BaSrH3Br in C2/m
functional: GGA-PBEsol
static dielectric constant: 11

CaCu2SiS4 in I-42m, ε_[100] = +0.8%, uniaxial
functional: GGA-PBEsol
static dielectric constant: 11

RbMgH2F in P4/mmm, +2.25% uniaxial deformation along [110], cell otherwise fixed
functional: GGA-PBEsol
static dielectric constant: 9

ordered Mg0.5Cd0.5O in R3m, under an applied pressure of 2 GPa
functional: DFT-LDA
remark: doubtful
static dielectric constant: 8

wurtzite zinc selenide
functional: PBEsol+U
static dielectric constant: 10
experiment: ZnSe (F-43m): static permittivity 8.66

orthorhombic-II hafnium oxide, +2.4% biaxial strain parallel to (001), zero out-of-plane strain
functional: r²SCAN
static dielectric constant: 37
experiment: unstrained HfO2 (phase not stated): static permittivity 25 (298 K)

cesium peroxide (CsO) in Cmce, ε_[010] = +1.5%, uniaxial
functional: GAM
static dielectric constant: 9

ordered AlP0.4Sb0.6 in C2
functional: r²SCAN
static dielectric constant: 11

Be2Al2Si2P5N in P1, -3.6% uniaxial strain along [100], other dimensions held
functional: r²SCAN
remark: doubtful
static dielectric constant: 11

CaTiO3 in R3c
functional: r²SCAN
static dielectric constant: 53
experiment: CaTiO3 (perovskite): static permittivity 170 (ceramic, microwave, about 7 GHz)

Sc2CaSnO6 in R3
functional: r²SCAN
static dielectric constant: 15

ZnAlAsS in R3m
functional: r²SCAN
static dielectric constant: 10

K2SrGeCl6 in R3
functional: GGA-PBEsol
static dielectric constant: 11

BeCd3Te4 in I-42m
functional: r²SCAN
static dielectric constant: 11

silver plumbite (Ag2PbO2) in C2/c
functional: r²SCAN
static dielectric constant: 12

Ba3SSe2 in P-3m1
functional: GGA-PBEsol
static dielectric constant: 14